DFT results

DFT-LDA predicts that Ti2Rh (space group I4/mmm) has a calculated band gap of 0.00 eV. In experiments on Ti2Rh (phase not stated), the band gap is 0 eV (a metal, no gap).
HSE06 hybrid DFT gives a Br_S center (site 1 of 4) in CdHgSSe (space group Cm) (substitution level 1/8) a calculated widest gap near the Fermi level of 0.622 eV and a calculated gap between filled and empty levels of 0.000 eV.